## RuSi (Pm-3m), interstitial S, under 1 bar each of H2S and H2, if no compound forms
r²SCAN results
remark: not checked against measurements; the small cell strains the interstitial, raising its energy
log10 of the sulfur solubility (atoms per host atom) at 100 °C: -95.3
log10 of the sulfur solubility (atoms per host atom) at 400 °C: -53.8
log10 of the sulfur solubility (atoms per host atom) at 800 °C: -34.4